DFT results

[B2GP-PLYP-D3(BJ)//ωB97X-D3(BJ)] the gas-phase dissociative ionization e⁻ + RuH(PF3)3 → RuH(PF3)2⁺ + PF3 + 2 e⁻ (remark: not checked against measurements): 0 K thermochemical limit for the reaction = 8.96 eV
[optB88-vdW//r2SCAN+rVV10] amorphous Al2O3 with 7.2×10¹⁴ OH/cm², reaction Mo(C6H6)2 → Mo(C6H6)* + C6H6, 1.11 nm² cell (remark: not checked against measurements; a structure isn't fully relaxed; one patch of a glass that a learned potential made; other bonds change too; the slab has a lower form): reaction energy between isolated reactants and isolated products = 0.74 eV
[scalar-relativistic r2SCAN] chromium–arsenic neutral-atom pair in isolation, lowest electronic state found, classical scattering by the repulsive part of the potential, As striking Cr at rest, by laboratory energy (remark: not checked against measurements): S_n(E = 244 eV) = 443 eV Å², S_n(E = 732 eV) = 814 eV Å², S_n(E = 2441 eV) = 1380 eV Å², S_n(E = 7323 eV) = 2090 eV Å²
[DFT-r2SCAN] amorphous In-Ga-Zn oxide (In:Ga:Zn = 4:2:3), O atom (bonded to 2 In and 1 Ga; 3.27 Å from the defect) at interstitial H (charge -1; as H on metal; nearest metals Ga at 1.6 Å, Zn at 2.0 Å, In at 2.7 Å, Zn at 3.0 Å and Zn at 3.3 Å) (remark: not checked against measurements; a learned potential made the glass; usually not the lowest form at this charge; without the cell's charged background, about 0.2 eV higher per unit of positive charge; with the core hole its sign may differ): ΔE_B(O 1s, initial state) with respect to the pristine-film O average = -0.15 eV, initial-state O 1s core-level binding energy shift relative to the same atom in the defect-free structure = -0.06 eV